Calculated properties

formula & symmetry & theory & result & experiment \\
\hline
Ba3Zr2MoO9 & C2/m, #12 & r²SCAN+U and HSE06 & electronic dielectric constant 4.77; ε_ion 31.8; refractive index 2.18; optical anisotropy Δn 0.022; below-bandgap Fresnel reflectance 0.138; electronic part of the polarisability (αel) 28.8 Å³ per formula unit & - \\
Ba2V2O7 & P-1, #2 & DFT-r2SCAN & electronic dielectric constant 3.67; ε_ion 10.7; refractive index 1.92; optical anisotropy Δn 0.138; below-bandgap Fresnel reflectance 0.099; electronic part of the polarisability (αel) 19.9 Å³ per formula unit & - \\
BaFeSi4O10 & P2_12_12, #18 & DFT-HSE06 & electronic dielectric constant 2.59; refractive index 1.61; optical anisotropy Δn 0.013; below-bandgap Fresnel reflectance 0.054; electronic part of the polarisability (αel) 18.7 Å³ per formula unit & BaFeSi4O10 (P4/ncc): refractive index = 1.621 (at 589 nm, middle principal value); BaFeSi4O10 (gillespite, P4/ncc): size of the birefringence = 0.002 (single crystal, at 589 nm) \\
BaCu2(PO4)2 & P-1, #2 & r²SCAN and HSE06 & electronic dielectric constant 2.84; ε_ion 5.02; refractive index 1.69; optical anisotropy Δn 0.065; below-bandgap Fresnel reflectance 0.065; electronic part of the polarisability (αel) 16.5 Å³ per formula unit & - \\
NH4NaMnP2O7·3H2O & Cc, #9 & r²SCAN+U and HSE06 & electronic dielectric constant 2.42; ε_ion 4.21; refractive index 1.56; optical anisotropy Δn 0.004; below-bandgap Fresnel reflectance 0.047; electronic part of the polarisability (αel) 17.0 Å³ per formula unit & - \\
Ba2Ge5Si3O18 & P-6 & DFT-HSE06 & electronic dielectric constant 2.85; refractive index 1.69; optical anisotropy Δn 0.016; below-bandgap Fresnel reflectance 0.066; electronic part of the polarisability (αel) 34.5 Å³ per formula unit & - \\
Na2S·5H2O & Cmcm, #63 & r²SCAN and r²SCAN+rVV10 & electronic dielectric constant 2.59; ε_ion 2.98; refractive index 1.61; optical anisotropy Δn 0.111; below-bandgap Fresnel reflectance 0.055; electronic part of the polarisability (αel) 13.9 Å³ per formula unit & - \\
Lu2O2(O2) & C2/m, #12 & DFT-HSE06 & electronic dielectric constant 3.70; refractive index 1.92; optical anisotropy Δn 0.145; below-bandgap Fresnel reflectance 0.100; electronic part of the polarisability (αel) 8.22 Å³ per formula unit & - \\
Mg2V3O8 & C2/m, #12 & DFT-HSE06 & electronic dielectric constant 4.54; refractive index 2.13; optical anisotropy Δn 0.441; below-bandgap Fresnel reflectance 0.131; electronic part of the polarisability (αel) 17.8 Å³ per formula unit & - \\
BaSi2P2 & P4_2mc, #105 & DFT-r2SCAN & electronic dielectric constant 9.70; ε_ion 6.33; refractive index 3.12; optical anisotropy Δn 0.147; below-bandgap Fresnel reflectance 0.264; electronic part of the polarisability (αel) 20.9 Å³ per formula unit & - \\
Co2(OH)3Cl & C2/m & DFT-HSE06 & electronic dielectric constant 3.03; refractive index 1.74; optical anisotropy Δn 0.032; below-bandgap Fresnel reflectance 0.073; electronic part of the polarisability (αel) 9.46 Å³ per formula unit & - \\
TaNbV2O6 & R3, #146 & r²SCAN+U and HSE06 & electronic dielectric constant 7.67; ε_ion 10.9; refractive index 2.77; optical anisotropy Δn 0.090; below-bandgap Fresnel reflectance 0.220; electronic part of the polarisability (αel) 18.6 Å³ per formula unit & - \\